formula; symmetry; theory; mixing enthalpy with respect to Pm CsK3Au2Bi2 and Pm CsRb3Au2Bi2 [meV per atom]
CsRbK2Au2Bi2; Pm, #6; mBEEF; 5.910